{"formula": "TiWAl6", "sg": "P4/mmm", "xc": "SCAN", "average DOS within approximately ±0.4 eV of the Fermi level [states/eV per atom]": 0.301}
{"formula": "SnInTi₆", "sg": "P6̄m2", "xc": "PBEsol", "average DOS within approximately ±0.4 eV of the Fermi level [states/eV per atom]": 1.178}
{"formula": "MgB2Si2", "sg": "P21/c", "case": "neutral Si-on-Mg antisite, 30-atom cell", "xc": "PBEsol", "average DOS within approximately ±0.4 eV of the Fermi level [states/eV per atom]": 0.297}
{"formula": "B2 NiAl", "xc": "AM05", "average DOS within approximately ±0.4 eV of the Fermi level [states/eV per atom]": 0.444}
{"formula": "NaLiHg", "sg": "P-6m2", "case": "Ag substituting for Li, 1 in 12", "xc": "PBE", "average DOS within approximately ±0.4 eV of the Fermi level [states/eV per atom]": 0.450}
{"formula": "AlWZrC", "sg": "P6̄m2", "case": "tantalum-for-zirconium substitution (Ta(Zr)), 1-in-8 replacement", "xc": "PBE", "average DOS within approximately ±0.4 eV of the Fermi level [states/eV per atom]": 0.491}
{"formula": "Ge₅Si₄C₃", "sg": "Cm", "xc": "SCAN", "average DOS within approximately ±0.4 eV of the Fermi level [states/eV per atom]": 0.091}
{"formula": "AgGa₂Ta", "sg": "Fmmm", "xc": "LDA", "average DOS within approximately ±0.4 eV of the Fermi level [states/eV per atom]": 0.848}
{"formula": "AuTlGa", "sg": "Imma", "xc": "PBE+D3(BJ)", "average DOS within approximately ±0.4 eV of the Fermi level [states/eV per atom]": 0.336}
{"formula": "MnS (manganese sulfide)", "sg": "Fm3̄m", "case": "iron-for-manganese substitution (Fe(Mn)), 1-in-16 replacement", "xc": "PBEsol", "remark": "not the ground state", "average DOS within approximately ±0.4 eV of the Fermi level [states/eV per atom]": 0.654, "degree of spin polarisation around EF [%]": -23.43, "net spin magnetisation per cell [μ_B]": 65.93, "largest on-site spin moment [μ_B]": 3.775}
{"formula": "WSiC₂", "sg": "P3m1", "case": "neutral carbon antisite on the silicon site (C(Si)) (site 1 of 2), 32 atoms/cell", "xc": "LDA", "average DOS within approximately ±0.4 eV of the Fermi level [states/eV per atom]": 0.304}
{"formula": "Li (lithium)", "sg": "Fm3̄m", "xc": "LDA", "average DOS within approximately ±0.4 eV of the Fermi level [states/eV per atom]": 0.506, "polycrystalline shear modulus in the Voigt-Reuss-Hill approximation [GPa]": 6.05, "E_Hill [GPa]": 16.02, "elastic stiffness constant C11 [GPa]": 17.82, "elastic stiffness constant C12 [GPa]": 13.67, "elastic stiffness constant C44 [GPa]": 11.94, "observed": "Li (bcc, Im-3m): shear modulus = 4.3 GPa; Li (phase not stated): Young's modulus = 11.5 GPa (83 K, low reliability)"}
{"formula": "Sn₆CuAu₅", "sg": "P3̄m1", "case": "palladium-for-gold substitution (Pd(Au)) (site 2 of 3), 20% Pd substitution", "xc": "PBE", "average DOS within approximately ±0.4 eV of the Fermi level [states/eV per atom]": 0.385}
{"formula": "NiPtFe₆", "sg": "Fm3̄m", "case": "palladium-for-nickel substitution (Pd(Ni)), 1-in-4 replacement", "xc": "PBE", "average DOS within approximately ±0.4 eV of the Fermi level [states/eV per atom]": 1.115, "degree of spin polarisation around EF [%]": -54.79, "net spin magnetisation per cell [μ_B]": 67.54, "largest on-site spin moment [μ_B]": 2.700}
{"formula": "Al₃InC₃", "sg": "P6̄m2", "case": "arsenic-for-carbon substitution (As(C)) (4-fold site), 1-in-12 replacement", "xc": "PBEsol", "average DOS within approximately ±0.4 eV of the Fermi level [states/eV per atom]": 0.244}
{"formula": "Si₂CGe", "sg": "R3m", "case": "arsenic-for-carbon substitution (As(C)), 1-in-7 replacement", "xc": "PBEsol", "average DOS within approximately ±0.4 eV of the Fermi level [states/eV per atom]": 0.211}
{"formula": "MoTaSe₄", "sg": "P6̄m2", "case": "neutral oxygen interstitial defect (Oᵢ), 24 atoms/cell", "xc": "r²SCAN", "average DOS within approximately ±0.4 eV of the Fermi level [states/eV per atom]": 0.189}
{"formula": "NbNBr", "sg": "P3m1", "xc": "PBE", "average DOS within approximately ±0.4 eV of the Fermi level [states/eV per atom]": 0.476}
{"formula": "Zn₂CaSb₂", "sg": "P3̄m1", "xc": "PBEsol", "average DOS within approximately ±0.4 eV of the Fermi level [states/eV per atom]": 0.067}
{"formula": "MoVS4", "sg": "P-6m2", "case": "Sb substituting for S (next to 3 Mo), 1 in 16", "xc": "LDA", "average DOS within approximately ±0.4 eV of the Fermi level [states/eV per atom]": 0.522, "net spin magnetisation per cell [μ_B]": 0.000, "largest on-site spin moment [μ_B]": 0.000}
{"formula": "Zr₄CN₃", "sg": "C2/m", "case": "neutral carbon antisite on the nitrogen site (C(N)) (site 2 of 2), 32 atoms/cell", "xc": "PBEsol", "average DOS within approximately ±0.4 eV of the Fermi level [states/eV per atom]": 0.282}
{"formula": "Hf₂S₂SeTe", "sg": "P3m1", "xc": "rev-vdW-DF2", "average DOS within approximately ±0.4 eV of the Fermi level [states/eV per atom]": 0.187}
{"formula": "CoAg", "sg": "R-3m", "case": "Cd substituting for Ag, 1 in 16", "xc": "PBEsol", "average DOS within approximately ±0.4 eV of the Fermi level [states/eV per atom]": 1.125, "degree of spin polarisation around EF [%]": -72.22, "net spin magnetisation per cell [μ_B]": 26.64, "largest on-site spin moment [μ_B]": 1.779}
{"formula": "C49 hafnium disilicide", "sg": "Cmcm", "case": "neutral silicon vacancy (V(Si)) (next to 6 Hf and 2 Si), 30 atoms/cell", "xc": "PBEsol", "average DOS within approximately ±0.4 eV of the Fermi level [states/eV per atom]": 0.241}